First-principles data

crystal & symmetry & functional & remark & energy of formation [eV/atom] \\
\hline
ordered PbTe0.5Se0.5 & P4/mmm & DFT (PBE) & doubtful: it includes the strain energy of another functional's geometry & -0.45 \\